First-principles data

rMS-RPBEl predicts that TlAgTe [Cmcm, no. 63] (remark: doubtful: it includes the strain energy of another functional's geometry) has an energy relative to the Pnma phase of 4.25 meV/atom.
r2SCAN+rVV10 gives Zn₅CdS₄Te₂ [Cm, no. 8] an electron effective mass m* of 0.17 m₀.